We ran r2SCAN+rVV10 with HSE06 band edges on the Fm-3m Au(100)/Pnma GaO<sub>2</sub>H(100) interface (remark: this method failed a lab check: a barrier's change between two metals on one substrate) and found that its electron barrier height is 1.14 eV and its hole barrier height is 4.38 eV.

When I4<sub>1</sub>/amd Sn(110) on top of C2/c Y<sub>2</sub>SiO<sub>5</sub>(20-1), coincidence cell 3 is calculated with r2SCAN+rVV10, the minimum interfacial distance is 2.11 Å and the potential step due to the interface dipole is 1.28 eV.